DFT results

- RbBiF6 [R-3], neutral F interstitial, under +2% of biaxial strain in the (0001) plane, 24-atom cell, from the pure elements: SevenNet-l3i5+D3(BJ) (machine-learned potential) formation energy 0.4 eV
- Mo₂S₃Se [No. 156], neutral S antisite on the Mo site (SMo) (next to 6 S), 24-atom supercell, referenced to the pure elements: DFT (PBEsol) (remark: doubtful: it includes the strain energy of another functional's geometry) formation energy 6.3 eV